{"compound": "In-Ga-O in the amorphous phase (In:Ga at. ratio 1:2)", "system": "In atom (neighbours O at 2.12, 2.13, 2.17, 2.19 and 2.22 Å; H at 2.05 Å; nearest metal In at 2.97 Å; 2.05 Å from the defect) at an O vacancy holding one H (charge 0; as H on metal; the missing O was bonded to 2 In and 2 Ga; nearest metals Ga at 1.8 Å, In at 2.0 Å, In at 2.3 Å, Ga at 2.5 Å and Ga at 3.7 Å)", "method": "LAK on r²SCAN geometries", "remark": "not checked against measurements; a learned potential made the glass; it may ionize in a larger cell; the isotropic part lacks core polarization; this form is never the stable one in HSE06", "isotropic hyperfine parameter a for In-115 [MHz]": 117, "principal hyperfine parameter Aii of ¹¹⁵In (smallest in magnitude) [MHz]": 110, "¹¹⁵In HFCC (intermediate-magnitude principal component) [MHz]": 111, "principal hyperfine parameter Aii of ¹¹⁵In (largest in magnitude) [MHz]": 130}
{"compound": "amorphous InGaZnO4", "system": "In atom (neighbours O at 2.10, 2.11, 2.14, 2.19, 2.24 and 2.34 Å; nearest metal Ga at 2.94 Å; 8.13 Å from the defect) at an O vacancy holding one H (charge 0; as H on metal; the missing O was bonded to 2 Ga and 2 Zn; nearest metals Zn at 1.7 Å, Zn at 2.0 Å, Ga at 2.2 Å, Ga at 2.4 Å and Zn at 3.4 Å)", "method": "r²SCAN", "remark": "not checked against measurements; a learned potential made the glass; this method's Ga and In couplings were 30 to 70% too small in two measured radicals; the isotropic part lacks core polarization; this form is never the stable one in HSE06", "isotropic hyperfine parameter a for In-115 [MHz]": 69.0, "principal hyperfine parameter Aii of ¹¹⁵In (smallest in magnitude) [MHz]": 66.8, "¹¹⁵In HFCC (intermediate-magnitude principal component) [MHz]": 66.9, "principal hyperfine parameter Aii of ¹¹⁵In (largest in magnitude) [MHz]": 73.5}
{"compound": "amorphous phase of In-Ga-Zn-O with 2:1:2 cation stoichiometry", "system": "In atom (neighbours O at 2.06, 2.11, 2.19, 2.26, 2.29 and 2.49 Å; nearest metal Ga at 2.86 Å; 5.68 Å from the defect) at an O vacancy holding one H (charge 0; as H on metal; the missing O was bonded to 2 In and 1 Zn; nearest metals Zn at 1.8 Å, In at 2.2 Å, In at 2.3 Å, Zn at 2.9 Å and Ga at 3.5 Å)", "method": "r²SCAN", "remark": "not checked against measurements; a learned potential made the glass; it may ionize in a larger cell; this method's Ga and In couplings were 30 to 70% too small in two measured radicals; the isotropic part lacks core polarization; this form is never the stable one in HSE06", "isotropic hyperfine parameter a for In-115 [MHz]": 209, "principal hyperfine parameter Aii of ¹¹⁵In (smallest in magnitude) [MHz]": 203, "¹¹⁵In HFCC (intermediate-magnitude principal component) [MHz]": 204, "principal hyperfine parameter Aii of ¹¹⁵In (largest in magnitude) [MHz]": 219}
{"compound": "amorphous In-Ga-Zn oxide (In:Ga:Zn = 1:3:6)", "system": "In atom (neighbours O at 2.08, 2.10 and 2.14 Å; nearest metal Zn at 2.96 Å; 3.41 Å from the defect) with the most spin in its sphere at an O vacancy holding one H (charge 0; as H on metal; the missing O was bonded to 4 Zn; nearest metals Zn at 1.8 Å, Zn at 2.2 Å, Zn at 2.8 Å, Zn at 2.9 Å and In at 3.4 Å)", "method": "HSE06 on r²SCAN geometries", "remark": "not checked against measurements; a learned potential made the glass; it may ionize in a larger cell; this method's Ga and In couplings were 30 to 70% too small in two measured radicals; the isotropic part lacks core polarization; this form is never the stable one in HSE06", "isotropic hyperfine parameter a for In-115 [MHz]": 7011, "principal hyperfine parameter Aii of ¹¹⁵In (smallest in magnitude) [MHz]": 6942, "¹¹⁵In HFCC (intermediate-magnitude principal component) [MHz]": 6947, "principal hyperfine parameter Aii of ¹¹⁵In (largest in magnitude) [MHz]": 7142}
{"compound": "In-Zn-O in the amorphous phase (In:Zn at. ratio 1:5)", "system": "In atom (neighbours O at 2.07, 2.08, 2.13, 2.14 and 2.18 Å; nearest metal Zn at 2.82 Å; 5.03 Å from the defect) at an O vacancy holding one H (charge 0; as H on metal; the missing O was bonded to 2 In and 1 Zn; nearest metals Zn at 2.0 Å, In at 2.1 Å, In at 2.6 Å, Zn at 2.8 Å and Zn at 3.0 Å)", "method": "HSE06 on r²SCAN geometries", "remark": "not checked against measurements; a learned potential made the glass; it may ionize in a larger cell; this method's Ga and In couplings were 30 to 70% too small in two measured radicals; the isotropic part lacks core polarization; this form is never the stable one in HSE06", "isotropic hyperfine parameter a for In-115 [MHz]": 90.0, "principal hyperfine parameter Aii of ¹¹⁵In (smallest in magnitude) [MHz]": 86.0, "¹¹⁵In HFCC (intermediate-magnitude principal component) [MHz]": 87.0, "principal hyperfine parameter Aii of ¹¹⁵In (largest in magnitude) [MHz]": 96.0}
{"compound": "amorphous In-Ga oxide (In:Ga = 3:1)", "system": "In atom (neighbours O at 2.07, 2.13, 2.15, 2.21, 2.27 and 2.43 Å; nearest metal Ga at 2.94 Å; 4.46 Å from the defect) at an O vacancy with one H 3.4 Å away (charge 0; as H on metal; the missing O was bonded to 2 In and 1 Ga; the metals nearest to the vacant site are In at 2.0 Å, In at 2.1 Å, In at 3.4 Å, In at 3.5 Å and In at 3.7 Å)", "method": "r²SCAN", "remark": "not checked against measurements; a learned potential made the glass; this method's Ga and In couplings were 30 to 70% too small in two measured radicals; the isotropic part lacks core polarization; this form is never the stable one in HSE06", "isotropic hyperfine parameter a for In-115 [MHz]": 45.1, "principal hyperfine parameter Aii of ¹¹⁵In (smallest in magnitude) [MHz]": 43.4, "¹¹⁵In HFCC (intermediate-magnitude principal component) [MHz]": 44.0, "principal hyperfine parameter Aii of ¹¹⁵In (largest in magnitude) [MHz]": 47.9}
{"compound": "amorphous phase of In-Ga-Zn-O with 1:1:2 cation stoichiometry", "system": "In atom (neighbours O at 2.06, 2.09, 2.11, 2.17 and 2.19 Å; nearest metal Ga at 3.17 Å; 4.07 Å from the defect) at an O vacancy with one H 4.0 Å away (charge 0; as H on metal; the missing O was bonded to 2 In and 2 Zn; the metals nearest to the vacant site are Ga at 1.8 Å, In at 2.0 Å, Zn at 2.1 Å, Zn at 2.8 Å and Zn at 3.3 Å)", "method": "LAK on r²SCAN geometries", "remark": "not checked against measurements; a learned potential made the glass; the isotropic part lacks core polarization; this form is never the stable one in HSE06", "isotropic hyperfine parameter a for In-115 [MHz]": 51.3, "principal hyperfine parameter Aii of ¹¹⁵In (smallest in magnitude) [MHz]": 49.4, "¹¹⁵In HFCC (intermediate-magnitude principal component) [MHz]": 49.6, "principal hyperfine parameter Aii of ¹¹⁵In (largest in magnitude) [MHz]": 55.0}
{"compound": "In-Ga-O in the amorphous phase (In:Ga at. ratio 2:1)", "system": "In atom (neighbours O at 2.05, 2.13, 2.18, 2.25, 2.25 and 2.31 Å; nearest metal In at 2.94 Å; 6.07 Å from the defect) at an O vacancy holding one H (charge 0; as H on metal; the missing O was bonded to 2 In and 2 Ga; nearest metals In at 1.8 Å, Ga at 2.1 Å, In at 2.5 Å, Ga at 2.9 Å and In at 3.0 Å)", "method": "r²SCAN", "remark": "not checked against measurements; a learned potential made the glass; it may ionize in a larger cell; this method's Ga and In couplings were 30 to 70% too small in two measured radicals; the isotropic part lacks core polarization; this form is never the stable one in HSE06", "isotropic hyperfine parameter a for In-115 [MHz]": 93.8, "principal hyperfine parameter Aii of ¹¹⁵In (smallest in magnitude) [MHz]": 92.6, "¹¹⁵In HFCC (intermediate-magnitude principal component) [MHz]": 92.9, "principal hyperfine parameter Aii of ¹¹⁵In (largest in magnitude) [MHz]": 95.8}